Simulation summary

Within r2SCAN, the (010) surface of Ni5Os2 (space group C2/c) (no spin) is found to have an E_surf of 2.75 J/m^2.
Within a fit to the RPA's screening (on r2SCAN's bands), ZrOTe (space group P4/nmm) is found to have a screening wave vector of 1.31 Å⁻¹.
Sc4TiN4 (space group No. 87) was studied in r2SCAN, where its mean atomic volume equals 12.3 Å³ per atom.
A (102) slab of Hf3Al2 (space group No. 136) was studied in r2SCAN, where its E_surf equals 2.06 J/m^2.
KAlTe2 (space group No. 140) (gap: HSE06, wavelength: 589, thickness: 500) was studied in r2SCAN, where its calculated Kane energy EP of the lowest direct interband transition equals 0.00 eV.
Within HSE06 with spin-orbit coupling, Ba2Hf7O16 (space group No. 148) is found to have a calculated bandgap energy of 5.71 eV.
Within PBEsol, rock-salt scandium monoselenide (space group No. 225) is found to have a bulk modulus of 92 GPa.
Within Boltzmann equation in r2SCAN, SrGd2O4 (space group Pnma) (remark: without scattering by spins) is found to have a ratio of largest to smallest principal lattice thermal conductivity at 300 K from the phonon Boltzmann equation at the r²SCAN level of 2.44, a minimum over directions of the r2SCAN lattice thermal conductivity (LTC) at 300 K of 2.06 W/m-K and an average lattice thermal conductivity at 300 K from the Boltzmann transport equation with r2SCAN of 3.08 W/m-K.